DFT results

- defect complex of an oxygen vacancy and an added sulfur atom near the a-HfO₂/a-InGaZnO₄ heterointerface, at a depth of 0.8 Å in amorphous InGaZnO₄ from interface 1: HSE06 hybrid DFT (remark: one site in one model; this method missed its lab check) isotropic 33S hyperfine splitting constant of the atom bearing the most spin density, in the +1 charge state 95.1 MHz